Y₆GaBCPb (P4mm, #99) / PET-OMAD-S (machine-learned potential) / polycrystalline shear modulus in the Voigt-Reuss-Hill approximation: 55.77 GPa / polycrystalline Young's modulus (Hill): 132.6 GPa / frequency of the highest optical mode at Γ in the computed cell: 501.4 1/cm
PbS (lead sulphide) (P6₃mc, #186), (101̄0) face, t_film = 14.2 Å / PW91 / ionization potential (IP): 4.89 eV; vs measured: PbS (Fm-3m): ionisation energy 5 eV (photoemission threshold)
AlInPSb (P3m1, #156), (112̄0) face, t_film = 8.5 Å / DFT-PBE / calculated bandgap: 0.95 eV
WRuO₅ (Amm2, #38) / DFT-PBE / electronic density of states near the Fermi level (within about 0.4 eV): 0.260 states/eV per atom
Sn₂Si₃Ge₅C₁₀ (C2, #5) / DFT-r2SCAN / D_calc: 5.485 g cm⁻³ / mean distance to the closest neighbouring atom: 1.964 Å / cell parameter a: 4.593 Å / lattice parameter b: 23.11 Å / length of lattice vector c: 4.592 Å / angle β between the conventional lattice vectors a and c: 90.00 °
Al₂Ga₃P₂As₃ (R3m, #160), (112̄0) face, t_film = 4.0 Å / SCAN / electron affinity χ: 3.66 eV
GaIn₄As₂Sb₃ (Cm, #8), (010) face, t_film = 4.4 Å / r²SCAN+D3(BJ)-ATM (remark: doubtful: it includes the strain energy of another functional's geometry) / specific surface energy: 0.47 J m-2
MgAl (P2/m), (001) surface, 15.1 Å film / DFT-PBEsol / electronic density of states near the Fermi level (within about 0.2 eV): 0.389 states/eV per atom